HISS predicts that V<sub>Te</sub><sup>0</sup> (site 2 of 7) in Cd<sub>2</sub>Hg<sub>3</sub>Zn<sub>2</sub>Te<sub>7</sub> in #8 (42-site supercell) has a computed HOMO-LUMO gap of 0.575 eV.
r²SCAN predicts that Zr<sub>Hf</sub> in LaScHfPt<sub>2</sub> in #119 (20% Zr doping) has an electronic density of states near the Fermi level (within about 0.4 eV) of 0.820 states/eV per atom.
GGA-PBEsol predicts that TaNi6Ga in P-6m2 has an electronic density of states near the Fermi level (within about 0.4 eV) of 0.608 states/eV per atom.
r²SCAN gives the (11-20) surface of NiCuF6 in R-3 (12.2 Å film) (remark: doubtful: the cells may be in different spin or electronic states, so their differences needn't come from the stated change) an electronic density of states near the Fermi level (within about 0.2 eV) of 0.180 states/eV per atom and a spin polarisation of the electronic states near the Fermi level of 30.33 %.
r²SCAN gives Vac<sub>H</sub><sup>0</sup> (site 1 of 2) in RbH<sub>4</sub>VO<sub>2</sub>F<sub>4</sub> in #15 (24-site supercell) a total magnetization of the cell of 3 μ_B and a maximum local spin moment of 1.581 μ_B.
LDA gives TiTaNbCo<sub>9</sub> in #38 an electronic density of states near the Fermi level (within about 0.4 eV) of 1.228 states/eV per atom.
r²SCAN+rVV10 gives the (100) face of CaCo<sub>2</sub>SiP in #107 (7.6 Å thick layer) a work function Φ of 4.25 eV.
r²SCAN+rVV10 gives W<sub>Se</sub><sup>0</sup> (site 5 of 6) in TaW<sub>3</sub>S<sub>2</sub>Se<sub>6</sub> in #6 (24-site supercell) an electronic density of states near the Fermi level (within about 0.4 eV) of 0.400 states/eV per atom.
r²SCAN predicts that Ni<sub>Cu</sub> in CuHg<sub>2</sub>InS<sub>4</sub> in #31 (substituted fraction x = 1/4) has a cell length a of 8.042 Å, a lattice parameter b of 7.016 Å, a unit cell dimension c of 6.668 Å, an average nearest-neighbor distance at the 4-coordinate dopant site of 2.270 Å and an atomic volume change ΔΩ/Ω<sub>0</sub> of -0.077 %.
HSE gives a neutral Br interstitial in CuMnBr6 in C2/m (24-atom cell) (remark: doubtful) a total magnetization of the cell of 7 μ_B and a maximum local spin moment of 3.932 μ_B.
AM05 predicts that CaZn3Al in I4mm has an electronic density of states near the Fermi level (within about 0.4 eV) of 0.415 states/eV per atom.
r²SCAN+rVV10 gives a vanadium atom occupying a calcium lattice site in CaAl<sub>2</sub>O<sub>4</sub> (calcium monoaluminate) in #11 (substituted fraction x = 1/4) a substitutional energy of 3.76 eV.
r²SCAN+D3(BJ) gives a sheet of HfSe5 in Cmcm (2 layers) (remark: doubtful) a cleavage energy of 0.28 J/m².
optB88-vdW gives Br<sub>Te</sub> in TaSiTe in #129 (substituted fraction x = 1/8) a substitutional energy of -0.06 eV.
HSE gives a neutral Nb-on-V antisite (site 2 of 2) in V2TaNbO8 in Cmm2 (24-atom cell) a total magnetization of the cell of 8 μ_B and a maximum local spin moment of 2.371 μ_B.
HISS gives the (010) face of K<sub>2</sub>SrCd<sub>2</sub>O<sub>4</sub> in #12 (3.7 Å thick layer) an electron affinity of 1.18 eV.